Calculations on SrAg2AsS4 [I222] with DFT (r2SCAN) yield an occupied S 3p band centre relative to EF of -3.83 eV.

Calculations on C8H6O2 [P2_1/c] with r2SCAN+rVV10 yield an energy offset between the first and second valence bands of 0.00 eV.

With DFT (r2SCAN), we obtain for CuBSeS [Cc] a ∂Eg/∂p of -19.6 meV/GPa, a calculated change in band gap per unit volumetric strain of 2.15 eV, a calculated slope of the minimum direct gap vs. ln(V/V0) of 2.15 eV and a bulk modulus B of 109 GPa.

With r2SCAN+rVV10, we obtain for Ag2ZnAlSe4 [I-4] a ΔHf of -0.52 eV/atom.

Calculations on Ag2AuAl [P4/nmm] with DFT (r2SCAN) yield an average Ag Bader charge of -0.09 e, an average Au Bader charge of -1.60 e and an average Al Bader charge of 1.78 e.

With DFT (r2SCAN), we obtain for Pd6BiTe [P4/mmm] a bulk modulus B of 140 GPa.

With DFT (r2SCAN), we obtain for PdTi4S8 [F-43m] a cell volume per atom of 19.3 Å3/atom.

Calculations on ZrPt3Al2 [P6_3/mmc] with DFT (r2SCAN) yield a bulk modulus B of 189 GPa.

With DFT (r2SCAN), we obtain for ScPdAs [P6_3mc] a reflectance at 450 nm of 49 %, a reflectance at 550 nm of 46 %, a reflectance at 633 nm of 46 % and a reflectance at 650 nm of 45 %.

With DFT (r2SCAN), we obtain for PtVS2 [R-3m] an average Pt Bader charge of 0.11 e, an average V Bader charge of 1.44 e and an average S Bader charge of -0.77 e.

Calculations on C7H10S2 [Fdd2] with r2SCAN+rVV10 yield a ⟨V_Bader⟩(C) of 9.0 Å3, a ⟨V_Bader⟩(H) of 6.2 Å3 and a ⟨V_Bader⟩(S) of 26.5 Å3.

Calculations on Rb2KTlCl6 [P2_1/c] with r2SCAN+SOC yield a spin-orbit-induced spin splitting in the valence band of 0.00 meV, a spin-splitting parameter α of the valence band of 0.00 eV Å, an energy separation of the spin-split conduction bands of 0.00 meV and a spin-splitting parameter α of the conduction band of 0.00 eV Å.

Calculations on NdMnO4 [I4_1/amd] with r2SCAN+U yield a ΔHf of -2.48 eV/atom.

Calculations on Na4BaHg3F12 [Im-3] with r2SCAN shifted to the HSE06 gap yield a direct-transition absorption onset at α = 10 × 10⁴ cm⁻¹ of 5.77 eV, a direct optical absorption coefficient α at λ = 589 nm of 0.00 per μm and a maximum theoretical PV efficiency for a 0.5-micrometer-thick absorber (direct absorption only) of 0.0 %.

Calculations on YPd9In2 [P4/mmm] with DFT (r2SCAN) yield an optical dielectric constant (real part, 633 nm) of 1.8 and an imaginary permittivity ε″ at 633 nm of 25.

Calculations on Ca2FePdO6 [C2/m] with r2SCAN+U yield a calculated bandgap of 0.00 eV.

With r2SCAN+U, we obtain for Cr2O(PO4) [C2/c] a distance to the convex hull of 40 meV atom⁻¹ and a volumetric mass density of 3.99 g/cm3.

With DFT (r2SCAN), we obtain for BaIr2In8 [C2/m] an occupation n_5p per Ba atom of 5.9, an occupied Ba 5p band centre relative to EF of -14.15 eV, an occupation n_5d per Ir atom of 8.1, an occupied Ir 5d band centre relative to EF of -2.73 eV, an occupation n_5s per In atom of 1.2 and an occupied In 5s band centre relative to EF of -5.66 eV.

With DFT (r2SCAN), we obtain for Hf3TaNi2 [Fmm2] an EFG tensor eigenvalue Vzz for Ta of 11.6 ×10²¹ V/m², an asymmetry parameter of the electric field gradient at Ta of 0.87, a modulus of the tantalum nuclear quadrupole coupling e²Qq/h of 890 MHz, a highest NQR transition frequency for Ta of 175 MHz, an EFG tensor eigenvalue Vzz for Ni of -2.27 ×10²¹ V/m² and an asymmetry parameter of the electric field gradient at Ni of 0.31.

With DFT (r2SCAN), we obtain for BaIrP [Cmce] a ΔHf of -1.11 eV/atom.

Calculations on Zr6IrGe2 [P-62m] with DFT (r2SCAN) yield a bulk modulus B of 128 GPa.

Calculations on Zr2GeAs3 [P-4m2] with DFT (r2SCAN) yield a wavelength of the dip in reflectivity of 620 nm and a reflectivity at the dip of 45 %.

Calculations on EuNiIn4 [Cmcm] with DFT (r2SCAN) (remark: metallic, and in good metals electrons carry most of the heat) yield a K/μ of 1.80, a longitudinal sound velocity vL of 3.63 km/s, a shear sound velocity of 2.05 km/s, an average sound speed v_avg of 2.28 km/s, a Debye temperature (ΘD) of 240 K and a minimum lattice thermal conductivity κ_min of 0.54 W m-1 K-1.

With DFT (r2SCAN), we obtain for YInSn [Cmcm] a N(EF) of 0.53 per eV per atom.